According to r²SCAN, intermetallic Ti2W2CoAl7 [Imm2] has an average DOS within approximately ±0.4 eV of the Fermi level of 0.668 states/eV per atom. According to PBEsol+D3(BJ), C24H12Cl4N4O2S8 [P-1] (external pressure of 6 GPa) has an average DOS within approximately ±0.4 eV of the Fermi level of 0.066 states/eV per atom.